Simulation summary

Task: estimate the LDA result for monoclinic ordered In0.625Ga0.125Al0.25N in Pm, No. 6.
Answer: volume per atom 13 Å^3/atom

Task: estimate the SevenNet-l3i5 (machine-learned potential) result for monoclinic In5GaPSb5 in Cm, No. 8.
Answer: volume per atom 34 Å^3/atom

Task: estimate the RPBE result for Na2LaLuO4 in I-4m2.
Answer: volume per atom 15 Å^3/atom

Task: estimate the SevenNet-l3i5 (machine-learned potential) result for monoclinic HgZnSeSO8 in Pm, No. 6.
Answer: volume per atom 13 Å^3/atom

Task: estimate the r2SCAN result for Fe2P-type Pt2Ge in P-62m.
Answer: volume per atom 15 Å^3/atom

Task: estimate the PET-OMAD-S (machine-learned potential) result for orthorhombic TaVB4 in Immm, No. 71.
Answer: volume per atom 8 Å^3/atom

Q: What does PBE give for rhombohedral BeSnAs2 in R3m, No. 160?
A: The volume per atom is 23 Å^3/atom.

Task: estimate the PET-OMAD-S+D3(BJ) (machine-learned potential) result for monoclinic ordered W0.5Mo0.5SSe in Pm, No. 6.
Answer: volume per atom 18 Å^3/atom

Task: estimate the rev-vdW-DF2 result for orthorhombic ordered Sn0.5Ge0.5Se in Pmc21, No. 26.
Answer: volume per atom 25 Å^3/atom

Task: estimate the r2SCAN result for tetragonal ordered SrTe0.5S0.5 in P4/mmm, No. 123.
Answer: volume per atom 33 Å^3/atom

Q: What does PET-OMat-S (machine-learned potential) give for orthorhombic ordered In0.5Al0.5P0.75As0.25 in Pmm2, No. 25?
A: The volume per atom is 24 Å^3/atom.

Q: What does r2SCAN give for orthorhombic SrCaTiSnO6 in Pmmm, No. 47?
A: The volume per atom is 12 Å^3/atom.